Computed values

| compound | symmetry | case | functional | remark | result |
|---|---|---|---|---|---|
| demicheleite-(I) (BiSI) | - | substitutional Cl impurity at the S site (Cl_{S}), site fraction 1/8 | PBE+D3 | doubtful | total spin moment ms of the cell 0.272 μB; maximum local spin moment 0.069 μB |
| Zn2SnSiN4 | Pc | - | GLLB-SC | doubtful | orientationally averaged effective hole mass (harmonic average) 1.032 m_e |
| MgBr₂ | - | 2D sheet | HSE | - | calculated band gap 6.11 eV |
| NiPt | R-3m | (11-20) surface, 9.3 Å film | GGA-PBEsol | - | electronic density of states near the Fermi level (within about 0.2 eV) 1.559 states/eV per atom; spin polarization near the Fermi level -62.54 %; maximum local spin moment 0.916 μB |
| hcp La(101̄0) slab | - | 6.3 Å thick film | LDA | - | electronic density of states near the Fermi level (within about 0.2 eV) 2.095 states/eV per atom |
| CdZnMoWO8 | P2 | - | GGA-PBEsol | doubtful | orientationally averaged effective hole mass (harmonic average) 1.079 m_e |
| monoclinic ordered PbS₀.₅Se₀.₅(010) slab | C2/m | 8.4 Å thick film | LDA | - | IP 4.83 eV |
| tetragonal FeSe | P4/nmm | 2D sheet, 3-layer-thick film | rev-vdW-DF2 | doubtful | electronic density of states near the Fermi level (within about 0.2 eV) 0.740 states/eV per atom |
| Al2PSb | P3m1 | - | r²SCAN | - | lattice parameter along the a axis 4.102 Å; lattice constant c 6.787 Å |
| monoclinic MgSnO₂ | Pm | neutral O monovacancy (V_{O}) (site 5 of 6), 24-atom simulation cell, with respect to the elemental phases | LDA | - | ΔEf 5.18 eV |
| rhombohedral Al₄HfZrC₅ | R3m | substitutional N impurity at the C site (N_{C}) (site 4 of 5), site fraction 1/15 | r²SCAN | - | electronic density of states near the Fermi level (within about 0.4 eV) 0.084 states/eV per atom |
| orthorhombic MoGe₂(001) slab | Pnma | 12.8 Å thick film | GGA-PBE | doubtful: it includes the strain energy of another functional's geometry | γ_surf 2.19 J m-2 |
| KSbP2S7 | C2 | neutral Sb-on-S antisite (site 1 of 4), 33-atom cell | GGA-PBE | - | total spin moment ms of the cell 1.001 μB; maximum local spin moment 0.300 μB |
| BiSc₃Se₂Te₄ | - | 2D sheet | LDA | doubtful | EA 5.26 eV |
| L12 Fe₃Ga(111) slab | Pm3̄m | 8.3 Å thick film | WC | - | electronic density of states near the Fermi level (within about 0.2 eV) 0.995 states/eV per atom; spin polarization near the Fermi level -28.01 %; maximum local spin moment 2.426 μB |
| hexagonal Ag₃Li₃Ga₂ | P6̄m2 | - | GGA-PBEsol | - | electronic density of states near the Fermi level (within about 0.4 eV) 0.343 states/eV per atom |